First-principles data

formula & space group & case & theory & remark & result \\
\hline
zavaritskite (BiOF) & - & - & r2SCAN with independent particles and HSE06's gap, where absorption reaches 1 per μm & 0.65 eV above the gap & E(α = 1 μm⁻¹) 5.15 eV \\
Cd8Te7S & F-43m & - & an independent-particle absorption spectrum (r2SCAN, shifted to HSE06's gap) & - & E(α = 1 μm⁻¹) 1.33 eV; static birefringence Δn (IPA) 0.000; variation of the optical absorption onset with polarisation 0.00 eV; zero-frequency IPA refractive index n(0) 2.64; ε$_∞$ (IPA) 6.98; maximum theoretical power conversion efficiency (PCE) of a solar absorber layer 100 nm thick 16.4 % \\
K$_2$Cr$_4$O$_{13}$ & Pc & - & r2SCAN+U with independent particles and r2SCAN+U's gap, where absorption reaches 1 per μm & - & E(α = 1 μm⁻¹) 2.45 eV \\
Ba2TiOF6 & Cc & gap: own, wavelength: 589, thickness: 500 & r2SCAN with independent particles and HSE06's gap, where absorption reaches 1 per μm & - & E(α = 1 μm⁻¹) 6.09 eV \\
ZnSn$_3$Nb$_2$O$_9$ & Cm & gap: HSE06, wavelength: 589, thickness: 500 & r2SCAN with independent particles and HSE06's gap, where absorption reaches 1 per μm & by direct transitions alone, 0.69 eV above the indirect gap & E(α = 1 μm⁻¹) 3.24 eV \\
InNb$_3$O$_9$ & P2$_1$ & gap: own, wavelength: 589, thickness: 500 & r2SCAN+rVV10 with independent particles and r2SCAN+rVV10's gap, where absorption reaches 1 per μm & by direct transitions alone, 0.36 eV above the indirect gap & E(α = 1 μm⁻¹) 3.60 eV \\
Sc$_2$(SeO$_3$)$_2$(SeO$_4$) & P2$_1$/c & gap: own, wavelength: 266, thickness: 500 & r2SCAN with independent particles and r2SCANh's gap, where absorption reaches 1 per μm & by direct transitions alone, 0.09 eV above the indirect gap & E(α = 1 μm⁻¹) 5.57 eV \\
Ni$_2$V$_4$O$_9$ & Cc & - & r2SCAN+U with independent particles and r2SCAN+U's gap, where absorption reaches 1 per μm & - & E(α = 1 μm⁻¹) 0.48 eV \\